formula & functional & remark & stable charge state at midgap Fermi level [e] & highest accessible stable charge state q [e] & most negative stable charge state [e] \\
\hline
Os_W in free-standing monolayer 2H-WS2 & HSE & a charge is only barely stable & 0.00 & 2 & 0.00 \\